TiN(111)/orthorhombic Hf<sub>0.5</sub>Zr<sub>0.5</sub>O<sub>2</sub>/TiN(111) stack with 5.6 additional O atoms per nm², O atom (bonded to 2 Hf at 2.05 to 2.30 Å and 2 Zr at 2.10 to 2.46 Å; 2.5 Å from the defect's centre; 4.1 Å into the orthorhombic Hf0.5Zr0.5O2 from the electrode's outer plane that the polarization points away from) at an O vacancy (4.0 Å into the orthorhombic Hf0.5Zr0.5O2 from the electrode's outer plane that the polarization points away from) in a stack; r2SCAN ΔSCF (remark: atoms' shifts narrowly missed their lab check; one small model of the interface; the oxide has a head-to-head domain wall; the oxide's binding energies are probably too high); O 1s BE (vs. E<sub>F</sub>, calibrated to one measured line): 531.43 eV
unpassivated clean GaP(110) surface, reaction Mg(C5H5)2(g) → MgC5H5* + C5H5* (dissociative adsorption; MgC5H5 goes to the Ga atom and C5H5 to the P atom) at two top atoms that face each other across a trough (bare Ga and bare P), periodic surface cell, 1.25 nm²; r2SCAN+rVV10; ZPE(adsorbed state before reaction) − ZPE(separated reactants): 0.01 eV; ZPE correction to the reaction energy, separated reactants → product: 0.03 eV
HfO<sub>2</sub> (amorphous, 6.7 surface F per nm²), F atom (bonded to Hf of the surface) of reacted HF (split into F (on Hf) and H (on O)), surface coverage 0.84 nm⁻²; r2SCAN on r2SCAN+rVV10 geometries (remark: one small patch, and a learned potential made the glass; the surface is metastable, as it has a lower form; other products may be lower); ground-state q<sub>Bader</sub>(F): -0.71 e; Bader charge on core-ionised F, counting the hole's positive charge: 0.04 e; Bader electron gain ΔN of the adsorbate in response to core ionization (overestimates the transferred charge): 0.25
elementary step Ir(hfac)(CO)<sub>2</sub>* → Ir(CF<sub>3</sub>C(O)CC(CF<sub>3</sub>)O)(CO)<sub>2</sub>* + H* on B-precovered Ir(211) (2.2 B/nm²), 1.82 nm² cell, hfac: hexafluoroacetylacetonate; r2SCAN+rVV10//rev-vdW-DF2 (remark: the same calculation in rev-vdW-DF2 missed its lab check on clean surfaces' barriers; it binds differently on the clean surface); transition-state energy relative to that on the clean surface, both referenced to the gas phase: 0.52 eV
aqueous conversion of [In(C3H4N2)3(H2O)3]³⁺ (octahedral, singlet, ligand bound by 3 ring N, protonated at ring N ×3) to [In(C3H4N2)3(H2O)4]³⁺ (pentagonal bipyramidal, singlet, ligand bound by 3 ring N, protonated at ring N ×3), balanced by liquid water; ligand, in any protonation state: imidazole; LC-ωPBE-D3(BJ)/SMD//B3LYP-D4 with no outer waters (remark: not checked against measurements); standard Gibbs free energy change at 25 °C: 26.7 kJ/mol
Ni<sub>3</sub>Si in Pm-3m, bound Cl–vacancy pair, with the vacancy on the Si site,, Cl adjacent to 12 Ni; r2SCAN+rVV10 on rescaled r2SCAN geometries (remark: not checked against measurements; the small cell strains the interstitial, raising its energy); interstitial Cl–vacancy binding energy without zero-point correction (positive = attractive): 5.96 eV; energy released when the vacancy captures an interstitial Cl atom (positive if exothermic, with r²SCAN zero-point correction): 6.00 eV
MoSi2 in I4/mmm, cleavage through a sheet of Al on Mo sites in the (001) plane, C11b structure, 2.44 Al per nm² or 1 per 4 primitive cells of the plane, neutral cell, cut between atomic planes 1.33 Å apart, with Si outermost on both sides; r2SCAN (remark: not checked against measurements); relaxed ΔW<sub>sep</sub> per Al atom (bulk-to-surface E<sub>seg</sub>, negative if embrittling): -1.79 eV; relaxed (W<sub>sep</sub> − W<sub>sep</sub>,pure)/W<sub>sep</sub>,pure: -14.2 %; relaxed work of separation W<sub>sep</sub> (both surfaces combined): 4.23 J/m^2
amorphous In-Ga-Zn oxide (In:Ga:Zn = 4:1:1), Ga atom (bonded to 4 O; 3.20 Å from the defect) at an O vacancy holding one H (charge +1; as H on metal; the missing O was bonded to 2 In, 1 Ga and 1 Zn; nearest metals Ga at 1.6 Å, Zn at 2.1 Å, In at 2.4 Å, In at 2.5 Å and Ga at 3.2 Å); LAK on r2SCAN geometries (remark: such values missed their lab check; a learned potential made the glass); ⁷¹Ga quadrupole coupling constant (C_Q): 17.5 MHz